Calculated properties

Fe1 K1 S2 (space group No. 5)
functional: DFT (r2SCAN)
calculated smallest direct gap: 1.24 eV

Fe4 O17 Rb13 (space group No. 2)
functional: r2SCAN+U
formation energy from the elements: -1.46 eV/atom

Ba1 O7 Os2 Rb2 (space group No. 139)
functional: DFT (r2SCAN)
largest atom-resolved magnetic moment: 1.00 μB
μ_0M_s: 0.00 T
energy gain of the FM state over the most stable alternative spin configuration: -215 meV per magnetic atom

baddeleyite TiO₂
functional: DFT (LDA)
crystal density: 4.78 g/cm3
experiment: density 4.72 g/cm³ (akaogiite)

Al2 Mg1 O6 Ti1 (space group No. 146)
functional: DFT (r2SCAN)
formation energy from the elements: -3.23 eV/atom

Ga3 Ni5 Sr1 (space group No. 63)
functional: DFT (r2SCAN)
net spin moment: 0.00 μB per atom

Mg1 Mn2 N2 (space group No. 12)
functional: r2SCAN+rVV10
volume per atom: 10.4 Å³/atom

F6 Li1 Rb2 Sc1 (space group No. 225)
functional: evGW0
calculated band gap: 12.47 eV

β-NiB₄O₇
functional: DFT (r2SCAN)
remark: the magnetic order is undecided
largest atom-resolved magnetic moment: 1.66 μB
μ_0M_s: 0.00 T
energy gain of the FM state over the most stable alternative spin configuration: 0.0 meV per magnetic atom

3R-ZrCl₂
functional: diffusion Monte Carlo on cohesion (with LDA's fixed nodes, against r2SCAN+rVV10)
DMC correction to the cohesive energy: -0.11 eV/atom

Be3 Nb1 Ni2 (space group No. 191)
functional: DFT (r2SCAN)
crystal density: 6.27 g/cm3
formation energy ΔE_cp relative to the most competing phases: 37 meV atom⁻¹
cohesive energy: 4.90 eV/atom
density of states at the Fermi level: 0.38 per eV per atom

B3 Ca2 H13 (space group No. 8)
functional: DFT (r2SCAN)
formation energy from the elements: -0.40 eV/atom

rhombohedral LaCoO₃
functional: r2SCAN+U
crystal density: 7.32 g/cm3
formation energy ΔE_cp relative to the most competing phases: -28 meV atom⁻¹
experiment: density 7280 kg/m³ (298 K, theoretical density from lattice constants)

B2 Ba1 Ir2 (space group No. 70)
functional: DFT-PBE
modulus of rigidity (G): 67 GPa
Young's modulus E: 176 GPa

Lu1 O4 Ta1 (space group No. 88)
functional: hybrid DFT (HSE06)
formation energy from the elements: -3.33 eV/atom

Na2 Si1 Te4 Zn1 (space group No. 121)
functional: HSEsol
volume per atom: 27.5 Å³/atom